Computed values

[r²SCAN] SrZnGa2Si in Imm2: mean interband ε2 from 800 to 2500 nm = 18
[r²SCAN] Hf₃ZrN (hafnium zirconium nitride) in Immm: mean interband ε2 from 800 to 2500 nm = 41
[r²SCAN] Ag3Zn in I4/mmm: mean interband ε2 from 800 to 2500 nm = 7.5
[r²SCAN] Mg₂Au₃In intermetallic in P4/mmm: mean interband ε2 from 800 to 2500 nm = 57
[r²SCAN] ScRhZn intermetallic in P6̄2m: mean interband ε2 from 800 to 2500 nm = 45
[r²SCAN] MgTi5Rh6 in Immm: mean interband ε2 from 800 to 2500 nm = 28
[r²SCAN] LaNi2Sb2 in C2/m: mean interband ε2 from 800 to 2500 nm = 25
[r²SCAN] Y₂CoGe₄ (yttrium cobalt germanide) in Amm2: mean interband ε2 from 800 to 2500 nm = 24